DFT results

| Compound | Case | Functional | Remark | Result |
|---|---|---|---|---|
| amorphous In2O3 | 12 O atoms (those within 4 Å of the defect) at an O vacancy holding two H (charge 0; as two H on metals; the missing O was bonded to 4 In; nearest metals In at 2.0 Å, In at 2.2 Å, In at 2.3 Å, In at 2.4 Å and In at 3.3 Å) | r2SCAN | not checked against measurements; a learned potential made the glass | initial-state ⟨EB(defect) − EB(no defect)⟩ for the O 1s level of the same atoms 0.00 eV |
| amorphous In-Zn oxide (In:Zn = 1:5) | O atom (bonded to 4 Zn at 1.93 to 2.05 Å), defect-free, quenched sample 3 | HSE06 on r2SCAN geometries | such values missed their lab check; a learned potential made the glass | ¹⁷O quadrupolar coupling constant C_Q -0.86 MHz |
| α-gallium nitride | defect pair of substitutional Zn on the Ga site and a missing N atom (Zn_Ga–V_N), total magnetization (μB): 0 for q = +2, 1 for q = +1 | HISS | one charge is never the lowest (negative U); such values missed their lab check | Franck–Condon energy EFC in final charge state +2, from the ground-state geometry of initial charge state +1 0.97 eV; S (q = +2, from the q = +1 geometry) 41; effective vibrational quantum ħΩ at charge +2 along the generalized coordinate Q between charge states +2 and +1 21 meV; Franck–Condon energy EFC in final charge state +1, from the ground-state geometry of initial charge state +2 1.02 eV; S (q = +1, from the q = +2 geometry) 40; effective vibrational quantum ħΩ at charge +1 along the generalized coordinate Q between charge states +2 and +1 23 meV |
| amorphous In-Ga mixed oxide with a molar In-to-Ga ratio of 3:1 | Ga atom (bonded to 6 O; 3.88 Å from the defect) at an O vacancy holding two H (charge 0; as two H on metals; the missing O was bonded to 4 In; nearest metals In at 2.2 Å, In at 2.2 Å, In at 2.2 Å, In at 2.4 Å and In at 3.7 Å) | LAK on r2SCAN geometries | such values missed their lab check; a learned potential made the glass | ⁷¹Ga quadrupole coupling C_Q (eQV_zz/h) 13.3 MHz |